Computed values

Calculations on ScTlGeCl6 (No. 149) with PBEsol yield a θD from the mean sound velocity of 146.1 K.